Compound; Case; Functional; Impurity formation energy for a Fermi level at the center of the band gap [eV]
8H-CSi; B-on-Si substitution; the study of a defect (r2SCAN, against HSE06's band edges, with one trapped carrier's self-interaction removed); 1.64